Compound  Case  Method  Remark  Gibbs free energy change for the reaction at 25 °C [kJ mol⁻¹]
solution-phase reaction CH$_3$C(O)OOH + SiF$_3$(SiH$_3$) → CH$_3$COOH + SiF$_3$(OSiH$_3$) (solvent: water)  purely implicit solvation in pure water, undissociated molecules at 1 M  PBE0-D3(BJ)/SMD//B3LYP-D4  checked against only a few measurements  -511.5
aqueous-phase reaction between HF and Nb(O)(OH)2(NHNb(O)(OH)2) producing Nb(O)(OH)2(NH2) and Nb(O)F(OH)2  undissociated molecules at 1 mol/L in pure water, no explicit solvent  r2SCAN-D4/SMD//B3LYP-D4  checked against only a few measurements; the continuum hydrates HF too weakly  -103.1
the aqueous reaction HOOCCOOH + Ti(OH)3(NHTi(OH)3) → Ti(OH)3(OC(O)(C(O)(OH))) + Ti(OH)3(NH2)  undissociated molecules at 1 mol/L in pure water, no explicit solvent  LC-ωPBE-D3(BJ)/SMD//B3LYP-D4  checked against only a few measurements  -78.4
solution-phase reaction HCl + In(OH)$_2$(NH$_2$)(H$_2$O) → NH$_3$ + InCl(OH)$_2$(H$_2$O) (solvent: water)  purely implicit solvation in pure water, undissociated molecules at 1 M  r2SCAN-D4/SMD//B3LYP-D4  checked against only a few measurements  -55.3
the aqueous reaction S(O)2(OH)(OOH) + Si(OH)2(GeH3)2 → H2SO4 + Si(OH)2(GeH3)(OGeH3)  undissociated molecules at 1 mol/L in pure water, no explicit solvent  ωB97M-V/C-PCM//B3LYP-D4  checked against only a few measurements  -488.6
solution reaction HF + Sn(OH)$_3$(OGa(OH)$_2$(H$_2$O)) → Ga(OH)$_3$(H$_2$O) + SnF(OH)$_3$ (solvent: water)  purely implicit solvation in pure water, undissociated molecules at 1 M  ωB97M-V/C-PCM//B3LYP-D4  checked against only a few measurements  -17.7
aqueous reaction Si(OCH3)3(CH2OC(O)(C(CH3)(=CH2))) + H2O → Si(OH)(OCH3)2(CH2OC(O)(C(CH3)(=CH2))) + CH3OH  purely implicit solvation in pure water, undissociated molecules at 1 M  r2SCAN-D4/SMD//B3LYP-D4  checked against only a few measurements  -14.8
aqueous-phase conversion of Nb(O)(OH)2(ONb(O)(OH)2) and H3PO4 into P(O)(OH)2(ONb(O)(OH)2) and Nb(O)(OH)3  undissociated molecules at 1 mol/L in pure water, no explicit solvent  LC-ωPBE-D3(BJ)/SMD//B3LYP-D4  checked against only a few measurements  -1.6